Computed values

Cu [Fm-3m], Ag-S pair (Ag on Cu's site and S on Cu's site), 108-site supercell / PBEsol on rescaled r2SCAN geometries (remark: not checked against measurements; only an order of magnitude, with no vibrational entropy) / log₁₀ K_pair at 100 °C (dilute-limit equilibrium ratio of pair concentration to the product of isolated-solute concentrations, all per host atom) 1.8 / log₁₀ K_pair at 400 °C (dilute-limit equilibrium ratio of pair concentration to the product of isolated-solute concentrations, all per host atom) 1.7
Ru [P63/mmc], H-S pair (interstitial H and S on Ru's site), 96-site supercell / RPBE on rescaled r2SCAN geometries (remark: not checked against measurements; only an order of magnitude, with no vibrational entropy) / log₁₀ K_pair at 100 °C (dilute-limit equilibrium ratio of pair concentration to the product of isolated-solute concentrations, all per host atom) 4.0 / log₁₀ K_pair at 400 °C (dilute-limit equilibrium ratio of pair concentration to the product of isolated-solute concentrations, all per host atom) 2.5
Al2Cu [I4/mcm, tetragonal], Mn_Cu + C_i defect complex, theta phase, supercell of 96 atoms when defect-free / RPBE on rescaled r2SCAN geometries (remark: not checked against measurements; the functionals find different magnetic states; only an order of magnitude, with no vibrational entropy) / log₁₀ K_pair at 100 °C (dilute-limit equilibrium ratio of pair concentration to the product of isolated-solute concentrations, all per host atom) 5.6 / log₁₀ K_pair at 400 °C (dilute-limit equilibrium ratio of pair concentration to the product of isolated-solute concentrations, all per host atom) 3.6
NiSi [Pnma, orthorhombic], Al–N complex, with Al substituting for Si and N sitting off-center in the Ni vacancy,, MnP structure, 96-atom host supercell / RPBE on rescaled r2SCAN geometries (remark: not checked against measurements; may include binding to the vacancy beside N; the interaction reaches far, so further shells and periodic images may matter; only an order of magnitude, with no vibrational entropy) / log₁₀ K_pair at 100 °C (dilute-limit equilibrium ratio of pair concentration to the product of isolated-solute concentrations, all per host atom) 5.5 / log₁₀ K_pair at 400 °C (dilute-limit equilibrium ratio of pair concentration to the product of isolated-solute concentrations, all per host atom) 3.3
Mo [Im-3m], Ag-O pair (Ag on Mo's site and interstitial O), 108-site supercell / r²SCAN (remark: not checked against measurements; the interaction reaches far, so further shells and periodic images may matter; only an order of magnitude, with no vibrational entropy) / log₁₀ K_pair at 100 °C (dilute-limit equilibrium ratio of pair concentration to the product of isolated-solute concentrations, all per host atom) 9.0 / log₁₀ K_pair at 400 °C (dilute-limit equilibrium ratio of pair concentration to the product of isolated-solute concentrations, all per host atom) 5.3
Ir [Fm-3m, cubic], H-N interstitial pair, supercell size: 108 sites / RPBE on rescaled r2SCAN geometries (remark: not checked against measurements; only an order of magnitude, with no vibrational entropy) / log₁₀ K_pair at 100 °C (dilute-limit equilibrium ratio of pair concentration to the product of isolated-solute concentrations, all per host atom) 1.7 / log₁₀ K_pair at 400 °C (dilute-limit equilibrium ratio of pair concentration to the product of isolated-solute concentrations, all per host atom) 1.5